Computed values

Q: What does r2SCAN+rVV10 with HSE06 band edges give for F-43m GaP(110) on Pm-3m LaAlO3(110)?
A: The valence band offset ΔEv (positive if lower in LaAlO₃) is 3.40 eV and the conduction band offset ΔEc (positive if lower in LaAlO₃) is 0.75 eV.

Task: estimate the r2SCAN+rVV10 result for a tetragonal lanthanum oxyfluoride (001)/δ-NbN(100) junction (remark: an idealized interface; this method failed its lab check).
Answer: relaxed-ion inverse interface capacitance -0.5 m²/F and interface contribution to EOT (relaxed ions) -0.2 Å

Q: What does DFT-r2SCAN give for the gallium nitride/a-Hf₀.₇Mg₀.₃O₁.₄₆N₀.₁₆ interface (remark: a learned potential made the glass)?
A: The mass density of the insulator is 7.949 g/cc and the high-frequency dielectric constant of the insulator is 4.116.

Task: estimate the DFT-r2SCAN result for Rh3Te2 on AlN(0001).
Answer: interfacial energy γ 2.12 J/m²

Task: estimate the r2SCAN+rVV10 result for a trigonal Sb₂Te(0001)/rhombohedral bismuth telluride (0001) junction (remark: this method failed a lab check: work of separation).
Answer: ideal work of separation 0.41 J/m²

Q: What does r2SCAN with HSE06 band edges give for nickel antimonide in contact with cadmium selenide (0001̄) (remark: this method failed a lab check: a barrier's change between two contacts on one III–V crystal; this method failed a lab check: a barrier's change between two nitrides or other such compounds on Si or Ge)?
A: The electron injection barrier is 0.39 eV and the hole injection barrier is 1.03 eV.

Task: estimate the r2SCAN+rVV10 result for an orthorhombic copper germanide (100)/4H silicon carbide (101̄0) junction.
Answer: minimum distance across the interface d_min 1.98 Å and interface dipole potential -0.15 eV

Task: estimate the r2SCAN with HSE06 band edges result for iridium monosilicide in contact with 4H-SiC(0001) (remark: this method failed its lab check).
Answer: electron injection barrier 2.02 eV and hole injection barrier 1.12 eV

Task: estimate the DFT-r2SCAN result for Ta₂Co in contact with gallium nitride (101̄0).
Answer: interfacial energy γ 0.93 J/m²

Q: What does DFT-r2SCAN give for largely disordered La₃Ni on a-Al₂O₃, interfacial oxygen 4.5 nm⁻² (remark: a learned potential made the glass)?
A: The Φm,vac (separated metal slab) is 2.722 eV.

Q: What does r2SCAN with HSE06 band edges give for Er₃Si₅ in contact with silicon(111), with O segregation (remark: this method failed its lab check; 4f levels left out)?
A: The electron injection barrier is 0.12 eV and the hole injection barrier is 1.00 eV.

Task: estimate the r2SCAN+rVV10 with HSE06 band edges result for cubic lead sulfide (100)/cubic chromium nitride (100).
Answer: valence band offset ΔEv (positive if lower in CrN) -0.02 eV

Q: What does r2SCAN+rVV10 give for Sn(100) on SiC(11−20) (4H structure)?
A: The interface spacing is 2.27 Å.

Task: estimate the r2SCAN+rVV10 with HSE06 band edges result for cubic strontium titanate (100)/scheelite-type SrZnF₄(001).
Answer: valence band offset ΔEv (positive if lower in SrZnF₄) 2.59 eV and conduction band offset ΔEc (positive if lower in SrZnF₄) -1.73 eV

Task: estimate the r2SCAN+rVV10 result for a tetragonal strontium orthotitanate (001)/tetragonal barium calcium tungstate (110) junction.
Answer: ideal work of separation 1.05 J/m², minimum distance across the interface d_min 1.91 Å and interface dipole potential -1.30 eV

Task: estimate the DFT-r2SCAN result for Pt₃Si in contact with β-Ga₂O₃(100).
Answer: interfacial energy γ 1.31 J/m²